Computed values

## monoclinic ZrO2 in P21/c, Ca on Zr's site next to Nb on Zr's site, in its lowest form at each charge
r2SCAN meta-GGA results
remark: its two charges lie on unlike sites or axes; not checked against measurements
transition level above valence band (-1/-2): 3.61 eV
pressure coefficient of the transition level's height above the valence band (-1/-2): 15 meV/GPa
pressure coefficient of the transition level's depth below the conduction band (-1/-2): -15 meV/GPa

## rutile germanium oxide in P4_2/mnm, Si–H defect pair (Si_Ge–H_i), charge +1, Cs symmetry, atom: the defect's H, with 1 O as neighbours
r2SCAN meta-GGA results
single-atom (Einstein) wavenumber (stiffest axis, with all other atoms held): 3235 cm-1
single-atom (Einstein) wavenumber (middle axis, with all other atoms held): 1234 cm-1
single-atom (Einstein) wavenumber (softest axis, with all other atoms held): 912 cm-1

## amorphous Ta4N with one added Sb atom, starting positions at the largest voids, after relaxation, mean over sites
PBEsol on r2SCAN geometries results
remark: not checked against measurements; a learned potential made the glass; the glass settled further at some sites
solution energy (against bulk Sb): -0.21 eV

## α-cristobalite SiO2(101) with 4.9 single silanols per nm², band of the bend of OH bonded to Ta (mixed with the motion of the slab's own bonds; the 2nd highest in wavenumber of 3 such; 3 modes per cell) at the reacting site before the step Ta-O-H* + HfCl4 → Ta-O-HfCl3* + HCl (earlier: TaCl5 binds at O-H and loses Cl as HCl, then H2O replaces the grafted group's Cl with OH, releasing HCl (four times)), 1.6 nm² cell
DFT (PBEsol) results
remark: such values missed their lab check in r2SCAN+rVV10; less sure, as it couples to atoms that were held
harmonic wavenumber (intensity-weighted mean): 741 cm-1